## C₁₀H₁₀N₈Ni (space group P1̄)
DFT-HSE06 results
computed minimum direct band gap: 3.58 eV

## Ag1 Cd2 I1 O6 (space group R3)
DFT-HSE06 results
computed minimum direct band gap: 1.54 eV
computed band gap with SOC: 1.41 eV
computed smallest direct gap including spin–orbit coupling (SOC): 1.48 eV

## Bi3 La1 Ni4 O12 (space group P1)
r²SCAN+U results
computed minimum direct band gap: 1.01 eV
computed band gap with SOC: 0.94 eV

## F9 Na2 Rb3 Rh1 (space group P3̄m1)
DFT-HSE06 results
computed minimum direct band gap: 1.67 eV

## ordered K₁.₅Li₀.₅ZnH₄ (space group P3̄m1)
DFT-HSE06 results
computed minimum direct band gap: 5.50 eV
computed band gap with SOC: 5.13 eV

## Na1 O5 Pb1 Ta1 (space group C2/c)
DFT-HSE06 results
computed minimum direct band gap: 2.61 eV
computed band gap with SOC: 2.64 eV
computed smallest direct gap including spin–orbit coupling (SOC): 2.64 eV

## Br3 I4 Ta3 Te1 (space group P3m1)
r²SCAN+rVV10 results
computed minimum direct band gap: 0.90 eV
computed band gap with SOC: 0.86 eV

## Eu3 N7 P3 (space group P2/c)
DFT-HSE06 results
computed minimum direct band gap: 2.36 eV